DFT results

Zr2Fe3Al [P63/mmc] by r2SCAN, by a search for non-collinear orders → net magnetic moment (non-collinear calculation) 0.00 μB per formula unit
DyMn2SiC [Cmcm] by r2SCAN, by a search for non-collinear orders (remark: 4f moments left out) → net magnetic moment (non-collinear calculation) 0.00 μB per formula unit
Co2MnSn [Fm-3m] by r2SCAN, by a search for non-collinear orders → net magnetic moment (non-collinear calculation) 5.20 μB per formula unit
Ba3Ru2O9 [R-3m] by r2SCAN, by a search for non-collinear orders → net magnetic moment (non-collinear calculation) 0.00 μB per formula unit